First-principles data

At the r2SCAN+rVV10 level, TaNbCrRu (P4mm) (remark: doubtful: it includes the strain energy of another functional's geometry) shows a formation enthalpy of -0.2 eV/atom. At the MACE-MPA-0 (machine-learned potential) level, BaMnSnSb (Cmcm) shows a formation enthalpy of -0.4 eV/atom. According to PBEsol, Al₃BN₃P (P3m1) has a formation enthalpy of -1.1 eV/atom. According to LDA, Ca₃HfZr₂Bi₆ (C2/m) (remark: doubtful: it includes the strain energy of another functional's geometry) has a formation enthalpy of -0.6 eV/atom. At the HSE06 level, Hf₂NbInC (P4/mmm) shows a formation enthalpy of -0.5 eV/atom. At the HSE06 level, LaCuRhGe₂ (I-4m2) (remark: doubtful: it includes the strain energy of another functional's geometry) shows a formation enthalpy of -0.8 eV/atom. At the PBEsol level, Mg₆AuZn (I4/mmm) shows a formation enthalpy of -0.2 eV/atom. According to LDA, Ga₄AlP₄Sb (Imm2) (remark: doubtful: it includes the strain energy of another functional's geometry) has a formation enthalpy of -0.4 eV/atom. According to SCAN, PbGe₄SeTe₄ (I4/mmm) (remark: doubtful: it includes the strain energy of another functional's geometry) has a formation enthalpy of -0.1 eV/atom. At the SevenNet-l3i5 (machine-learned potential) level, YSeO3F (P21/m) shows a formation enthalpy of -2.4 eV/atom. According to PBEsol, CsSnCl3 (Pnma) has a formation enthalpy of -1.5 eV/atom. According to mBEEF, AlIn₂Se₂P₂ (C2/m) has a formation enthalpy of -0.2 eV/atom. At the r2SCAN level, Rb₂NaBaF₆ (Fm-3m) shows a formation enthalpy of -2.9 eV/atom. At the PBEsol level, Ba2TlTaO6 (Fm-3m) shows a formation enthalpy of -2.5 eV/atom. According to MACE-MPA-0 (machine-learned potential), RbHgBiCl6 (P312) has a formation enthalpy of -1.2 eV/atom. According to PET-OMat-S (machine-learned potential), TiNb2N (P4/nmm) has a formation enthalpy of -0.8 eV/atom.